Calculations on the neutral point defect $\mathrm{V_{Cs}}$ in CsOs$_2$O$_6$ (No. 141) (36-atom supercell, referenced to the pure elements) with PBE (remark: doubtful: it includes the strain energy of another functional's geometry) yield an energy of formation of 3.34 eV.
With r²SCAN, we obtain for the neutral point defect $\mathrm{O_{i}}$ in NiAs-type SnCu (No. 194) (supercell size: 32 atoms, chemical potential limit: Cu-rich) (remark: doubtful: it includes the strain energy of another functional's geometry) an energy of formation of -0.21 eV.
With PET-OMat-S (machine-learned potential), we obtain for the neutral point defect $\mathrm{V_{Nb}}$ in C15 NbCr$_2$ (No. 227) (supercell size: 24 atoms, chemical potential limit: Nb-rich) an energy of formation of 4.10 eV.
With PET-OMat-S (machine-learned potential), we obtain for the neutral point defect $\mathrm{B_{i}}$ in C49 HfGe$_2$ (supercell size: 30 atoms, chemical potential limit: Hf-rich) an energy of formation of 2.36 eV.
Calculations on the neutral point defect $\mathrm{V_{Se}}$ in CdZnSe$_2$ (No. 115) (32-atom supercell, referenced to the pure elements) with PBEsol yield an energy of formation of 2.72 eV.
With revPBE, we obtain for the neutral point defect $\mathrm{Sn_{i}}$ in SnGe (No. 11) (supercell size: 24 atoms, chemical potential limit: Sn-rich) (remark: doubtful: it includes the strain energy of another functional's geometry) an energy of formation of 2.47 eV.
With PBEsol, we obtain for the neutral point defect $\mathrm{V_{N}}$ (site 1 of 8) in In$_3$Al$_5$N$_8$ (No. 156) (48-atom supercell, referenced to the pure elements) an energy of formation of 4.16 eV.
With r²SCAN, we obtain for the neutral point defect $\mathrm{V_{Ge}}$ (site 4 of 5) in Ge$_5$SiN$_8$ (No. 6) (28-atom supercell, referenced to the pure elements) (remark: doubtful: it includes the strain energy of another functional's geometry) an energy of formation of 9.30 eV.
Calculations on the neutral point defect $\mathrm{V_{Ga}}$ in InGaAsSb (No. 160) (28-atom supercell, referenced to the pure elements) with PBE yield an energy of formation of 2.42 eV.
With PBEsol, we obtain for the neutral point defect $\mathrm{V_{Au}}$ in cubic Laves phase Au$_2$Na (supercell size: 24 atoms, chemical potential limit: Na-rich) an energy of formation of 0.64 eV.
Calculations on the neutral point defect $\mathrm{Se_{i}}$ in Bi$_3$Sb$_3$Se$_4$Te$_5$ (No. 1) (30-atom supercell, referenced to the pure elements) with MS2 (remark: doubtful: it includes the strain energy of another functional's geometry) yield an energy of formation of 0.62 eV.
With PBE, we obtain for a neutral Te vacancy (site 2 of 5) in Hg4ZnTe5 (Cm) (30-atom cell, from the pure elements) (remark: doubtful) an energy of formation of 1.44 eV.